First-principles data

| compound | theory | remark | result |
|---|---|---|---|
| CH$_3$C(CH)(O)C(CH)CH$_2$* dissociation into CH$_3$C(O)C(CH)CH$_2$* and CH* on Ru(10$\bar{1}$1) | harmonic transition-state theory on r²SCAN+rVV10//rev-vdW-DF2 | the same calculation in rev-vdW-DF2 missed its lab check on barriers | 200 °C forward rate constant, log10(k/s⁻¹) 8.3; 300 °C forward rate constant, log10(k/s⁻¹) 9.2; 400 °C forward rate constant, log10(k/s⁻¹) 9.9; log10 of the reverse rate constant in s⁻¹ at 300 °C, per site at unit coverages -6.1 |
| the reaction MoH2Cp2* + H* → MoH2(Cp)* + CpH* on Mo(321) | harmonic transition-state theory on RPBE//rev-vdW-DF2 | only an estimate, as no saddle converged | log10 of the forward reaction rate per site in s⁻¹ at unit coverages and 200 °C -7.7; log10 of the forward reaction rate per site in s⁻¹ at unit coverages and 300 °C -4.2; log10 of the forward reaction rate per site in s⁻¹ at unit coverages and 400 °C -1.8; log10 of the reverse rate constant in s⁻¹ at 300 °C, per site at unit coverages -6.4 |